Calculated properties

formula	symmetry	case	functional	remark	result
Y2O2Te	I4/mmm	-	HSE06	-	calculated band gap 1.65 eV
Y3HfGa12	P4/mmm, tetragonal	-	r2SCAN	-	volume 18.5 Å³ per atom
HfSnO4	P2/c, monoclinic	-	r2SCAN+rVV10	-	density 8.34 g/cm³; energy above competing phases 33 meV/atom; cohesive energy 6.47 eV/atom
Ba2CaO3	P-3m1, trigonal	Cu at an interstitial site (Cu_i)	r2SCAN, against HSE06's band edges	-	defect's deepest level, from the nearer band edge 1.65 eV
orthorhombic bismuth vanadium tetraoxide(010)	-	-	the study of adsorption in HSE06 (starting from r2SCAN's structures)	-	adsorption energy of CO by HSE06 -0.11 eV
Zn2TeI3	P2_1/c, monoclinic	-	DD-r2SCANH with spin-orbit coupling	-	excess of the least direct gap over the band gap by DD-r2SCANH 0.02 eV
Mg16Cr7N24Te	Pm, monoclinic	-	r2SCAN	the magnetic order is undecided	net magnetic moment 0.17 μB per atom
Ni4Cu5	P-3m1, trigonal	-	r2SCAN+rVV10	the magnetic order is undecided	largest atomic moment 0.82 μB; magnetisation 0.00 T; size of the spin polarisation at Fermi level 0.00 %; lead of parallel spins over the best other order -1 meV per magnetic atom